{"formula": "(CH3)3CNH2 adsorbed on Rh(111)", "xc": "detailed balance with unit sticking on optB88-vdW//rev-vdW-DF2", "remark": "the same calculation in rev-vdW-DF2 missed its lab check on binding energies", "log10 of the rate constant for desorption in s⁻¹ at 200 °C": 1.7, "log10 of the rate constant for desorption in s⁻¹ at 300 °C": 4.4, "log10 of the rate constant for desorption in s⁻¹ at 400 °C": 6.2}
{"formula": "CH3NCH2 surface species on a RuAl(100) slab with aluminum termination", "xc": "detailed balance with unit sticking on rev-vdW-DF2", "remark": "this method missed its lab check on binding energies", "log10 of the rate constant for desorption in s⁻¹ at 200 °C": 0.9, "log10 of the rate constant for desorption in s⁻¹ at 300 °C": 3.9, "log10 of the rate constant for desorption in s⁻¹ at 400 °C": 5.9}